* W5Al (space group Cmmm): DFT (r2SCAN) states at Fermi level with spin-orbit coupling 0.44 per eV per atom, cohesive energy with spin-orbit coupling 6.89 eV/atom
* Rb2WCl6 (space group C2/m): r²SCAN+U+rVV10 sizes of spin moments (with spin-orbit coupling, W) 1.23 μB
* Gd6Co2Ga (space group Immm): DFT (r2SCAN) shear modulus 24.3 GPa, Young's modulus 62.6 GPa, Poisson ratio 0.29, density 8.22 g/cm³, hydrostatic bulk modulus 49.6 GPa, universal anisotropy index 0.22
* SrPt3As (space group P4mm): DFT (r2SCAN) field gradient Vzz (Sr) 1.59 ×10²¹ V/m², field gradient's asymmetry (Sr) 0.00, quadrupole coupling size (Sr) 11.7 MHz, highest NQR line (Sr) 1.95 MHz, field gradient Vzz (As) -2.24 ×10²¹ V/m², field gradient's asymmetry (As) 0.00
* Ba3ZnSn3 (space group C2/m): DFT (r2SCAN) formation energy -0.71 eV per atom
* Y2Cu2Ga (space group Immm): DFT (r2SCAN) permittivity at 633 nm (ε1) -10, permittivity at 633 nm (ε2) 16
* Ba2Au6Sn3 (space group P-62m): DFT (r2SCAN) wavelength (dip in reflectance) 490 nm, reflectance (dip in reflectance) 44 %
* Cr2Se3 (space group P-31c): DFT (r2SCAN) resistivity times mean free path along worst axis 787 ×10⁻¹⁶ Ω m², spin polarisation of current 100 %